scalar-relativistic LDA gives the phosphorus–bromine neutral-atom pair in isolation (CM-frame energies, classical scattering off the repulsive wall of the lowest electronic state found) (remark: not checked against measurements) a momentum-transport cross section for collisions at 100 eV of 3.70 Å², a momentum-transport cross section for collisions at 300 eV of 2.12 Å², a momentum-transport cross section for collisions at 1000 eV of 1.04 Å² and a momentum-transport cross section for collisions at 3000 eV of 0.489 Å².

PBE0-D3(BJ) on r²SCAN+rVV10 geometries predicts that the reaction Hf-O + NH3 → Hf-NH2 + H-O of one molecule with one Hf-O bond in a-HfSiO4 (for one 2.11 Å Hf–O linkage taken as typical, its attacked Hf having 6 bonds to O and its outgoing O having 1 to Si and 2 to Hf, at 92° and 135° to the linkage) (remark: barely checked against measurements; a learned potential made the glass; other bonds change too; probably about 0.2 eV too low, to judge by coupled cluster on molecules; the search is unsure in glasses with a metal; the attacked bond doesn't fully break) has a barrier height ΔE‡ relative to the infinitely separated molecule and glass of 1.58 eV and an activation energy relative to the molecule's lowest-energy state next to the bond of 1.98 eV.